Computed values

1. MoSi2 on ZnS(001): DFT (r2SCAN) interfacial energy per unit area (γ$_{int}$) 2.01 J m⁻²